* Li₂Mo₃S₄ in No. 2: HSE06 calculated band gap 2.10 eV
* Ba₇Ca₁₆HgBr₄₈ in No. 157, no spin: r2SCAN0 calculated band gap 4.28 eV
* Ca2CuAlO3S in P4/nmm: HSE06 calculated band gap 3.24 eV
* PbLaS in No. 59: HSE06 with spin-orbit coupling calculated band gap 0.00 eV
* BaSiF₆ in No. 166: QSGW calculated band gap 14.85 eV
* Ba₂CdAs₂ in No. 72: HSE06 calculated band gap 1.26 eV
* LiZn6Mo16TcO56 in P1: r²SCAN calculated band gap 0.86 eV
* SrSi₄O₉ in No. 188: HSE06 calculated band gap 6.28 eV
* BaSnF4 in P4/nmm: DD-r2SCANH with spin-orbit coupling calculated band gap 6.06 eV
* Ti₇C₆N in No. 148: r²SCAN calculated band gap 0.00 eV
* CuMg₈Zn₆AlSe₁₆ in No. 121: HSE06 calculated band gap 2.24 eV
* L21 Ni₂ZnGe, no spin: r²SCAN calculated band gap 0.00 eV